Calculated properties

MgB12H9 (space group C2/m), (001) surface / r2SCAN meta-GGA (remark: may be polar) / surface energy per unit area 0.86 J/m2
Ti13Mn5Cu6O4 (space group R-3m), compare: mixture / RPBE against the same mixture relaxed again / RPBE reaction energy for formation from the competing phases 0.0 meV/atom